- gas-phase reaction TeCl → Te + Cl: PBE0-D3(BJ) (remark: spin-orbit coupling is treated only roughly) BDE_298 269.4 kJ/mol, entropy of reaction at 298 K and 1 bar 95 J/(mol K)
- gas-phase reaction ZrCp(OMe)3 → ZrCp(OMe)2 + OMe: ωB97M(2)//PBE0-D3(BJ) (remark: not checked against measurements) BDE_298 444.8 kJ/mol
- gas-phase reaction MoO2Cl2(OH2) → MoO2Cl2 + H2O: CCSD(T)//PBE0-D3(BJ) BDE_298 35.6 kJ/mol
- the gas-phase reaction HfCl2(OiPr)2 → HfCl2(OiPr) + OiPr: r2SCAN-D4//PBE0-D3(BJ) (remark: not checked against measurements) BDE_298 492.0 kJ/mol
- the gas-phase reaction Cu(hfac)2(AsH3) → Cu(hfac)2 + AsH3, hfac: hexafluoroacetylacetonato: r2SCAN-D4//PBE0-D3(BJ) (remark: this method missed its lab check) BDE_298 21.0 kJ/mol
- gas-phase reaction Zn(SH)2 → Zn(SH) + SH: r2SCAN-D4//PBE0-D3(BJ) (remark: not checked against measurements) BDE_298 344.5 kJ/mol
- the gas-phase reaction InCl2(NCO) → InCl2 + NCO: CCSD(T)//PBE0-D3(BJ) (remark: not checked against measurements) BDE_298 342.1 kJ/mol
- the gas-phase reaction SbMe2Ph → SbMe2 + Ph: ωB97M(2)//PBE0-D3(BJ) (remark: not checked against measurements) BDE_298 300.9 kJ/mol